[r2SCAN+U, with faces that a learned potential relaxed and DFT didn't] NiAs₂O₄ (P4₂/mbc): E_form of a 5 nm particle from MLFF-relaxed slabs not re-relaxed in DFT = -1.292 eV atom⁻¹
[r2SCAN] Rb₂GeTeO₆ (R3): G = 40 GPa, elastic modulus = 100 GPa